First-principles data

[HSE06 hybrid DFT] RbYTe4 in P4/nbm: theoretical direct band gap = 1.59 eV, theoretical E_g^SOC = 0.64 eV
[PBE0] cerium brannerite (CeTi2O6): theoretical direct band gap = 4.71 eV, mass density = 4.99 g/cc, E_hull (compound itself excluded from the hull) = 2 meV per atom [lab value: band gap = 2.7 eV]
[HSE06 hybrid DFT] Rb2CaSnO4 in Pbcm: theoretical direct band gap = 4.34 eV
[HSE06 hybrid DFT] orthorhombic CsGaOF2 in Pbcm: theoretical direct band gap = 5.57 eV, theoretical E_g^SOC = 5.57 eV
[HSE06 hybrid DFT] MgZn7Sc4Ti8Ta4O40 in P2: theoretical direct band gap = 4.24 eV
[HSE06 hybrid DFT] BaCu2ThS4 in C2/m: theoretical direct band gap = 2.04 eV, theoretical E_g^SOC = 1.78 eV
[r2SCAN meta-GGA] orthorhombic Rb2HfO3 in Cmcm: theoretical direct band gap = 4.26 eV
[HSE06 hybrid DFT] tetragonal FeAl3 in P42/mnm: theoretical direct band gap = 1.39 eV
[HSE06 hybrid DFT] Zn2AuInSe4 in I-42m: theoretical direct band gap = 0.94 eV, theoretical E_g^SOC = 0.84 eV, mass density = 6.23 g/cc, E_hull (compound itself excluded from the hull) = 50 meV per atom
[HSE06 hybrid DFT] triclinic Cs2NiTe2S in P1: theoretical direct band gap = 1.77 eV, theoretical E_g^SOC = 1.76 eV
[HSE06 hybrid DFT] tetragonal Zn4CrN4S in I-4: theoretical direct band gap = 2.35 eV
[HSE06 hybrid DFT] orthorhombic ThTe2 in Pnma: theoretical direct band gap = 0.59 eV, theoretical E_g^SOC = 0.26 eV
[r2SCAN+U] monoclinic Fe2W2MoO12 in C2/c: theoretical direct band gap = 3.06 eV
[HSE06 hybrid DFT] GeSiO4 in C2: theoretical direct band gap = 6.31 eV
[HSE06 hybrid DFT] rhombohedral Gd3YO6 in R-3: theoretical direct band gap = 5.52 eV
[r2SCAN meta-GGA] langasite-type La3Ga5GeO14: theoretical direct band gap = 4.14 eV
[HSE06 hybrid DFT] Ag2AlF5 in Immm: theoretical direct band gap = 3.60 eV, theoretical E_g^SOC = 3.46 eV
[HSE06 hybrid DFT] ZnTe2O6 in Pbcn: theoretical direct band gap = 4.18 eV, theoretical E_g^SOC = 4.04 eV, mass density = 5.50 g/cc, E_hull (compound itself excluded from the hull) = 23 meV per atom
[HSE06 hybrid DFT] B2 CsI: theoretical direct band gap = 5.05 eV [lab value: band gap = 6.1 eV (300 K, Tl-activated scintillator)]
[HSE06 hybrid DFT] monoclinic Ag2BeSiO4 in Pc: theoretical direct band gap = 2.82 eV
[HSE06 hybrid DFT] Dy15H4O15F11 in Cm (remark: 4f levels left out): theoretical direct band gap = 5.08 eV, theoretical E_g^SOC = 4.94 eV
[r2SCAN+rVV10] rhombohedral InGa2O4F in R3m: theoretical direct band gap = 0.53 eV
[HSE06 hybrid DFT] rhombohedral LiMgTiTaO6 in R3: theoretical direct band gap = 5.33 eV
[HSE06 hybrid DFT] orthorhombic LiCl·H2O in Pmma: theoretical direct band gap = 7.00 eV